Calculated properties

Compound & Case & Method & Remark & Result \\
\hline
aqueous cleavage of the Si-O bond of Si(OSiH3)2(O⁻)-OSiH3 (a cluster model of SiO2 in an alkali) by water (helped by H3PO4) & 3 further explicit waters, etchant at 1 mol/L, associative path & ωB97M-V/SMD//B3LYP-D4 & this method missed its lab check & electronic energy of the third intermediate relative to the separated reactants (adduct) -71.0 kJ/mol; electronic energy of the fourth transition state relative to the separated reactants (Si-O breaks) -72.2 kJ/mol; electronic energy of the product complex relative to the separated reactants -102.2 kJ/mol \\
the aqueous cleavage of the Si-O bond of SiF3-OAl(OH)2(H2O) (a cluster model of a silicate of Al) by F⁻ & 3 further explicit waters, etchant at 1 mol/L, associative path & ωB97M-V/SMD//B3LYP-D4 & this method missed its lab check; includes the metal's uptake of water; the metal may hold too few waters; forms with a further bridge, which can be much lower, were left out & electronic energy of the third intermediate relative to the separated reactants (adduct) -118.6 kJ/mol; electronic energy of the fourth transition state relative to the separated reactants (H transfer) -108.8 kJ/mol; electronic energy of the fourth intermediate relative to the separated reactants (adduct) -113.9 kJ/mol; electronic energy of the fifth transition state relative to the separated reactants (Si-O breaks) -84.9 kJ/mol; electronic energy of the product complex relative to the separated reactants -101.9 kJ/mol \\
the aqueous cleavage of the Si-O bond of SiF3-OSn(OH)3 (a cluster model of a silicate of Sn) by HF & 3 further explicit waters, etchant at 1 mol/L, associative path & ωB97M-V/SMD//B3LYP-D4 & this method missed its lab check; includes the metal's uptake of water; the metal may hold too few waters; forms with a further bridge, which can be much lower, were left out & electronic energy of the third intermediate relative to the separated reactants (adduct) -142.9 kJ/mol; electronic energy of the fourth transition state relative to the separated reactants (Si-O breaks and H transfer) -111.1 kJ/mol; electronic energy of the product complex relative to the separated reactants -127.1 kJ/mol \\